DFT results

crystal, system, functional, remark, "E_bind (EF at Si VBM, relative to interstitial H at 5.5 Å depth in Si, positive = bound) [eV]"
Ti on Si's site with added H near the interface of Si4O5N2 on Si(001), 3.1 Å into the Si from interface 1, HSE, one site in one model; the passivant doesn't stay bonded at the defect; includes a wider rearrangement of the stack; not checked against measurements, 0.71